First-principles data

Calculations on BaPdGe (P2_13) with DFT-r2SCAN yield an energy of formation of -0.82 eV/atom. With rev-vdW-DF2, we obtain for PtTeICl (P2_1/m) an energy of formation of -0.45 eV/atom. Calculations on SrNi2Ge (P6_3/mmc) with DFT-r2SCAN yield an energy of formation of -0.42 eV/atom. Calculations on In3AsS3 (Cm) with HSEsol yield an energy of formation of -0.54 eV/atom. With r2SCAN+rVV10, we obtain for CsCu3TiSe4 (P2) an energy of formation of -0.86 eV/atom. With DFT-r2SCAN, we obtain for ScNb2O6 (P4_2/mnm) an energy of formation of -3.12 eV/atom. Calculations on chalcopyrite AgInS2 (I-42d) with r2SCAN+rVV10 yield an energy of formation of -0.55 eV/atom. With DFT-r2SCAN, we obtain for Sr2Ta2O7 (Fd-3m) an energy of formation of -3.27 eV/atom. Calculations on rhombohedral Al4C3 (R-3m) with DFT-HSE06 yield an energy of formation of -0.18 eV/atom. As measured, it has a formation enthalpy of -209 kJ/mol, or -0.309 eV/atom (298 K). Calculations on Y2MgAg3 (P-3m1) with DFT-r2SCAN yield an energy of formation of -0.29 eV/atom. With DFT-r2SCAN, we obtain for Mg3Ta2O8 (I4_1/a) an energy of formation of -3.05 eV/atom. With DFT-r2SCAN, we obtain for HfNiSi (Pnma) an energy of formation of -0.92 eV/atom. Calculations on Cu2AlBS4 (I-4) with DFT-HSE06 yield an energy of formation of -0.71 eV/atom. With r2SCAN+rVV10, we obtain for clausthalite (PbSe) an energy of formation of -0.67 eV/atom. As measured, it has a formation enthalpy of -102.9 kJ/mol (298 K). With r2SCAN+rVV10, we obtain for KTl(CN)4 (I41/a) an energy of formation of 0.34 eV/atom. With DFT-r2SCAN, we obtain for Ta2Mo (I4/mmm) an energy of formation of -0.16 eV/atom. Calculations on Ca3Ti2O7 (Cmc2_1) with r2SCAN+rVV10 yield an energy of formation of -3.46 eV/atom. Experimentally, Ca3Ti2O7 (Cmc21) has a formation enthalpy of -3999.1 kJ/mol (298 K). Calculations on NiVF6 (R-3) with DFT-r2SCAN yield an energy of formation of -2.81 eV/atom. Calculations on ordered Mg0.5Cd0.5S (P-4m2) with DFT-HSE06 yield an energy of formation of -1.17 eV/atom. With r2SCAN+rVV10, we obtain for Cs2Bi8Se13 (P2_1/m) an energy of formation of -0.63 eV/atom. With DFT-r2SCAN, we obtain for Ce6VO12 (R-3) an energy of formation of -3.57 eV/atom. Calculations on Na4Cu3GaO8 (C2/m) with r2SCAN+U yield an energy of formation of -1.35 eV/atom. Calculations on sulvanite-type Cu3TaSe4 (P-43m) with HSEsol yield an energy of formation of -0.65 eV/atom. With DFT-r2SCAN, we obtain for Pd6S (P-31c) an energy of formation of -0.15 eV/atom. With r2SCANh, we obtain for Cu2InSe3 (Cc) an energy of formation of -0.47 eV/atom. Calculations on Ti5Si3C (P6_3/mcm) with DFT-r2SCAN yield an energy of formation of -0.87 eV/atom. With DFT (LDA), we obtain for V2Cu (I4/mmm) an energy of formation of 0.20 eV/atom. With r2SCAN+rVV10, we obtain for Na2SnS2 (Pnma) an energy of formation of -0.98 eV/atom. With DFT-r2SCAN, we obtain for TlScS2 (P6_3/mmc) an energy of formation of -1.59 eV/atom. Calculations on G-type La2Si2O7 with DFT-r2SCAN yield an energy of formation of -3.48 eV/atom. Calculations on NdCu3S3 (R-3) with DFT-HSE06 yield an energy of formation of -1.04 eV/atom. Calculations on Rh2Pt5 (C2/m) with DFT-r2SCAN yield an energy of formation of -0.02 eV/atom.